optB88-vdW//rev-vdW-DF2 run on elementary step Co(CH3C(O)CHC(CH2)O)* ⟶ Co* + CH3C(O)CHC(CH2)O* on Al/Co-terminated CoAl(110) (remark: the same calculation in rev-vdW-DF2 missed its lab check; the saddle has no imaginary mode on a rigid slab; the program warned about an electronic state) finished: activation barrier from the adsorbed reactant = 0.51 eV
ωB97M-V without VV10//ωB97X-D3(BJ) run on gaseous GaH(OH2), name: aquahydridogallium finished: dipole moment = 3.19 D
r2SCAN run on ZnO (hexagonal, P63mc) with 2.78% La occupancy on the Zn site (1.2×10²¹ cm⁻³), neutral dopants on a regular lattice, r2SCAN cell of the dopant-free crystal, SOC off (remark: not checked against measurements) finished: Fermi level above the conduction band edge = 1.179 eV
rev-vdW-DF2 run on CH3NCO adsorbed on Ru(10-11) finished: shortest bond from adsorbate N to surface Ru = 2.08 Å, shortest bond from adsorbate C to surface Ru = 2.16 Å, C-H bond length within the adsorbate = 1.10 Å, longest C-N bond length within the adsorbate = 1.47 Å, C-O bond length within the adsorbate = 1.24 Å
r2SCAN+rVV10 run on parallel-plate capacitor of wurtzite-type Al0.67Sc0.33N(0001) with both Al(111) plates grounded, 8 cation planes thick, ordered alloy with zigzag chains of the rarer cation, fcc Al strained to fit the film, abrupt single-domain model, with 1 N added for each outermost cation at its top interface, polarized toward the top interface, at the interface that the polarization points away from (remark: not checked against measurements; an electrode reconstructed) finished: distance from the film's outermost cations to the electrode's first plane = 2.57 Å, buckling of the electrode's first plane = 0.88 Å, Bader charge of the nearer half of the electrode = 5.65 e/nm², mean Bader charge of the film's outermost N = -2.29 e, greatest height of the film's N beyond its outermost cations = 0.54 Å
PBE0-D3(BJ)//ωB97X-D3(BJ) run on gas-phase dissociative ionization e⁻ + C2H3F → CH2=CF + H⁺ + 2 e⁻, parent molecule: fluoroethylene finished: thermochemical threshold energy at 0 K = 18.25 eV
PBEsol run on polar orthorhombic (Pca21) ZrO2 with Nd on 6.25% of the cation sites and compensating vacancies on 1.56% of the O sites, stress-free, one quasi-random Zr30Nd2O63 cell finished: mean static permittivity (at fixed strain) = 27.2, static permittivity along the long axis a (at fixed strain) = 22.9, static permittivity along b (at fixed strain) = 28.9, static permittivity along the polar axis c (at fixed strain) = 29.7
HSE06-D3(BJ) on r2SCAN+rVV10 geometries run on 3L GaS (AbbA BccB CaaC), stacking listed bottom to top, anions in uppercase (remark: not checked against measurements) finished: electrostatic potential step (vacuum above minus below) = -13.6 mV, out-of-plane 2D polarization (positive upward) = -0.120 pC/m
r2SCAN run on water interstitial (H2O or 2 OH) in a-InGaZnO4 (low density, 4.75 g cm⁻³), charge 0, as two hydroxyls, with O bonded to Ga at 1.89 Å, Ga at 2.19 Å, and O bonded to Zn at 1.88 Å, In at 2.20 Å (remark: a learned potential made the glass) finished: highest harmonic wavenumber of the defect's atoms, with the host held = 3830 cm-1, mean Bader charge of that O = -1.25 e
dielectric-dependent r2SCAN hybrid on r2SCAN geometries run on GaN (P63mc), Al on Ga's site at the threading mixed (a+c) dislocation, Burgers vector 1/3⟨11-23⟩, line along [0001], glide plane (1-100), lowest core structure found, one defect per 10.4 Å of line (remark: the same calculation in r2SCAN missed its lab check in Si; may not be converged with the cell's size) finished: binding energy to the dislocation (positive if they attract, charge 0) = 0.14 eV
r2SCAN+rVV10 run on bare W(110) surface, reaction Hf(NMe2)4 → C8H23HfN4* + H* (by C-H scission; Hf(NMe2)4 = tetrakis(dimethylamido)hafnium) at a full inhibitor layer of butylamine (bound by BuNH2 → C4H10N* + ½ H2; 6.1 per nm²), less one molecule per cell,, slab cell with a surface area of 1.48 nm² (remark: not checked against measurements; from a constrained structure, not a true saddle) finished: transition-state energy (relative to the separated reactants) = 4.27 eV, activation barrier (from the adsorbed state) = 4.90 eV, shift of the transition-state energy by the inhibitor (inhibited less uninhibited surface, each at its best site) = 7.89 eV
r2SCAN-D4//ωB97X-D3(BJ) run on gas-phase dissociative ionization e⁻ + ZnMe(O2CH) → Zn(O2CH) + CH3⁺ + 2 e⁻ (remark: not checked against measurements) finished: thermochemical threshold energy at 0 K = 13.06 eV
r2SCAN+rVV10 run on W-substitutional Fe in freestanding ML 2H-WS2 (remark: not checked against measurements) finished: formation energy when neutral (from bcc Fe and bcc W) = 3.30 eV
r2SCAN+rVV10 run on perovskite SrTiO3, (111) film at +3% biaxial strain, space group Cc, pseudocubic axes a ≤ b ≤ c (remark: not checked against measurements; omits the quantum motion that keeps real SrTiO3 non-polar) finished: mean polar displacement of Ti along a = 0.117 Å, mean polar displacement of Ti along b = 0.092 Å, mean polar displacement of Ti along c = 0.092 Å
r2SCAN-D4//ωB97X-D3(BJ) run on gas-phase dissociation c-C4H6F2 → C4H6F (SMILES F[C]1CCC1) + F, parent molecule: 1,1-difluorocyclobutane (remark: not checked against measurements) finished: bond dissociation energy at 0 K = 5.07 eV
rev-vdW-DF2//r2SCAN+rVV10 run on atomic H adsorbed on fluorinated monoclinic HfO2(-111), with 18.3 F per nm², surface coverage 0.76 /nm² (remark: not checked against measurements; the surface is metastable, as it has a lower form; a bond of the surface opens) finished: adsorption energy (negative if bound) = -0.84 eV, adsorption energy (against half a free H2 molecule) = 1.59 eV